With r²SCAN, we obtain for a neutral oxygen vacancy (V_O) (5-fold site) in Ba₂BiLuO₆ (C2/m) (periodic cell with 30 atoms) an average outward relaxation of the first-neighbor shell around the defect of 0.018 Å and a maximum change in position of a host atom of 0.265 Å.

Calculations on a neutral bismuth vacancy (V_Bi) in Ba₂BiCu₃O₆ (P4/mmm) (periodic cell with 48 atoms) with r²SCAN yield an average outward relaxation of the first-neighbor shell around the defect of 0.177 Å and a maximum change in position of a host atom of 0.199 Å.

With PBEsol, we obtain for a neutral silicon vacancy (V_Si) in α-quartz silicon(IV) oxide (periodic cell with 27 atoms) an average outward relaxation of the first-neighbor shell around the defect of -0.150 Å and a maximum change in position of a host atom of 0.529 Å.

Calculations on neutral lanthanum on the rhodium site (La_Rh) in La₂RhSi₃ (P6/mmm) (periodic cell with 24 atoms) with r²SCAN yield an average outward relaxation of the first-neighbor shell around the defect of 0.120 Å and a maximum change in position of a host atom of 0.322 Å.

With r²SCAN, we obtain for a neutral technetium vacancy (V_Tc) (6-fold site) in P₃Tc₂ (C2/m) (periodic cell with 30 atoms) an average outward relaxation of the first-neighbor shell around the defect of -0.051 Å and a maximum change in position of a host atom of 0.154 Å.

Calculations on a neutral Ir-on-Sn antisite in BaIr2GaSn (P4/nmm) (30-atom cell) with r²SCAN yield an average outward relaxation of the first-neighbor shell around the defect of -0.203 Å and a maximum change in position of a host atom of 0.261 Å.

With r²SCAN, we obtain for a neutral nickel vacancy (V_Ni) (8-fold site) in BaGa₆Ni₄ (P6̄m2) (periodic cell with 33 atoms) an average outward relaxation of the first-neighbor shell around the defect of 0.087 Å and a maximum change in position of a host atom of 0.262 Å.

Calculations on a neutral barium vacancy (V_Ba) (site 2 of 2) in Ba₃Fe₂HfO₉ (P3̄m1) (periodic cell with 30 atoms) with r²SCAN yield an average outward relaxation of the first-neighbor shell around the defect of 0.022 Å and a maximum change in position of a host atom of 0.388 Å.

With r²SCAN, we obtain for neutral aluminum on the indium site (Al_In) (next to 4 Sb) in Al₃In₃P₂Sb₄ (P1) (periodic cell with 24 atoms) an average outward relaxation of the first-neighbor shell around the defect of -0.112 Å and a maximum change in position of a host atom of 0.128 Å.

With r²SCAN, we obtain for neutral gold on the rubidium site (Au_Rb) in ordered Rb₀.₅K₁.₅AuP (Pm) (periodic cell with 32 atoms) an average outward relaxation of the first-neighbor shell around the defect of -0.130 Å and a maximum change in position of a host atom of 0.964 Å.

Calculations on neutral gallium on the silver site (Ga_Ag) in Ag₂GaSnSr (I4mm) (periodic cell with 25 atoms) with r²SCAN yield an average outward relaxation of the first-neighbor shell around the defect of -0.037 Å and a maximum change in position of a host atom of 0.080 Å.

With PBEsol, we obtain for a neutral manganese vacancy (V_Mn) in B₂MnMo₄Si (Fmmm) (periodic cell with 32 atoms) (remark: not the ground state) an average outward relaxation of the first-neighbor shell around the defect of -0.002 Å and a maximum change in position of a host atom of 0.024 Å.

With r²SCAN, we obtain for neutral copper on the germanium site (Cu_Ge) (site 3 of 3) in AuCa₂Cu₃Ge₄ (P4̄m2) (periodic cell with 30 atoms) an average outward relaxation of the first-neighbor shell around the defect of 0.029 Å and a maximum change in position of a host atom of 0.076 Å.

With r²SCAN, we obtain for a neutral silver vacancy (V_Ag) (12-fold site) in Ag₅Al₇Sr (Cm) (periodic cell with 26 atoms) an average outward relaxation of the first-neighbor shell around the defect of -0.032 Å and a maximum change in position of a host atom of 0.199 Å.

Calculations on a neutral tin vacancy (V_Sn) in AgSnY₂ (P4/mmm) (periodic cell with 32 atoms) with r²SCAN yield an average outward relaxation of the first-neighbor shell around the defect of -0.020 Å and a maximum change in position of a host atom of 0.117 Å.

With r²SCAN, we obtain for a neutral arsenic vacancy (V_As) (site 5 of 7) in ordered In₀.₅Al₀.₅P₀.₁₂₅As₀.₈₇₅ (R3m) (periodic cell with 48 atoms) an average outward relaxation of the first-neighbor shell around the defect of -0.327 Å and a maximum change in position of a host atom of 0.444 Å.

Calculations on a neutral nickel vacancy (V_Ni) (next to 2 Co, 3 Ni and 6 Si) in Co₃Ni₃Si₄ (Pmm2) (periodic cell with 30 atoms) with r²SCAN yield an average outward relaxation of the first-neighbor shell around the defect of -0.006 Å and a maximum change in position of a host atom of 0.124 Å.

With r²SCAN, we obtain for a neutral oxygen vacancy (V_O) (site 2 of 4) in Ge₃HfO₈ (P2/m) (periodic cell with 48 atoms) an average outward relaxation of the first-neighbor shell around the defect of -0.015 Å and a maximum change in position of a host atom of 0.071 Å.

With r²SCAN, we obtain for a neutral carbon vacancy (V_C) (site 1 of 5) in C₅Mo₂Si₂Ti (P3m1) (periodic cell with 40 atoms) an average outward relaxation of the first-neighbor shell around the defect of -0.123 Å and a maximum change in position of a host atom of 0.163 Å.

Calculations on neutral gallium on the aluminum site (Ga_Al) in AlAs₆Ga₄In (Pm) (periodic cell with 48 atoms) with r²SCAN yield an average outward relaxation of the first-neighbor shell around the defect of 0.001 Å and a maximum change in position of a host atom of 0.005 Å.

With r²SCAN, we obtain for a neutral gold vacancy (V_Au) (4-fold site) in Au₃Ba₂Ga₄Ge (P4̄m2) (periodic cell with 30 atoms) an average outward relaxation of the first-neighbor shell around the defect of 0.226 Å and a maximum change in position of a host atom of 0.282 Å.

With r²SCAN, we obtain for a neutral Sn vacancy in ScZr3Sn2 (P-4m2) (24-atom cell) an average outward relaxation of the first-neighbor shell around the defect of -0.040 Å and a maximum change in position of a host atom of 0.245 Å.

With r2SCAN+rVV10, we obtain for a neutral nitrogen vacancy (V_N) in CoCNO₂H₅Cl₂ (C2/c) (periodic cell with 48 atoms) an average outward relaxation of the first-neighbor shell around the defect of -0.211 Å and a maximum change in position of a host atom of 1.249 Å.

With r²SCAN, we obtain for a neutral antimony vacancy (V_Sb) in NbSbZr (Pnma) (periodic cell with 24 atoms) an average outward relaxation of the first-neighbor shell around the defect of -0.098 Å and a maximum change in position of a host atom of 0.172 Å.

With HSE06, we obtain for neutral iodine on the lead site (I_Pb) (8-fold site) in F₇IPb₄ (Cmcm) (periodic cell with 24 atoms) (remark: doubtful: the cell's symmetry or starting geometry may have kept it from a lower structure) an average outward relaxation of the first-neighbor shell around the defect of 0.051 Å and a maximum change in position of a host atom of 0.089 Å.

Calculations on a neutral sodium vacancy (V_Na) in AsCuNa₂ (Cmcm) (periodic cell with 32 atoms) with r²SCAN yield an average outward relaxation of the first-neighbor shell around the defect of -0.082 Å and a maximum change in position of a host atom of 0.426 Å.

Calculations on neutral rhodium on the aluminum site (Rh_Al) (8-fold site) in Al₄CuRh₅ (P4/mmm) (periodic cell with 40 atoms) with r²SCAN yield an average outward relaxation of the first-neighbor shell around the defect of 0.044 Å and a maximum change in position of a host atom of 0.045 Å.

With r²SCAN, we obtain for a neutral Nb vacancy in SrNbO3 (R-3c) (40-atom cell) an average outward relaxation of the first-neighbor shell around the defect of 0.187 Å and a maximum change in position of a host atom of 0.519 Å.

With r²SCAN, we obtain for a neutral carbon vacancy (V_C) (site 3 of 6) in C₂TaZr (P3m1) (periodic cell with 36 atoms) an average outward relaxation of the first-neighbor shell around the defect of 0.120 Å and a maximum change in position of a host atom of 0.159 Å.

With r²SCAN, we obtain for neutral zinc on the titanium site (Zn_Ti) (site 1 of 2) in AlCo₂Ir₂Ti₂Zn (P4̄m2) (periodic cell with 32 atoms) an average outward relaxation of the first-neighbor shell around the defect of 0.001 Å and a maximum change in position of a host atom of 0.024 Å.

With r²SCAN, we obtain for a neutral Ga vacancy (12-fold site) in IrGa2 (P-62m) (27-atom cell) an average outward relaxation of the first-neighbor shell around the defect of -0.063 Å and a maximum change in position of a host atom of 0.185 Å.

Calculations on neutral iridium on the platinum site (Ir_Pt) in Ir₉PtW₂ (P4/mmm) (periodic cell with 48 atoms) with r²SCAN yield an average outward relaxation of the first-neighbor shell around the defect of -0.021 Å and a maximum change in position of a host atom of 0.027 Å.